r²SCAN with semicore states gives an O atom (bonded to 3 In and 1 Zn at 2.08 to 2.18 Å) in InGaZnO4 in a low-density amorphous state at 5.53 g/cm³ (defect-free, quenched sample 5) (remark: such values missed their lab check; a learned potential made the glass) a ¹⁷O quadrupolar coupling constant C_Q of 1.41 MHz.